{"compound": "Ti3TaAl2", "space_group": "P-3m1, #164", "system": "(10-10) face, TiAl-terminated, with TiTa beneath", "method": "DFT (r2SCAN)", "outer atoms move out from slab middle (Ti) [Å]": 0.00, "outer atoms move out from slab middle (Al) [Å]": -0.05}